Computed values

Formula, Space group, Theory, ΔEf [eV per atom]
N1 P1 U2, C2/m, r²SCAN+rVV10, -1.30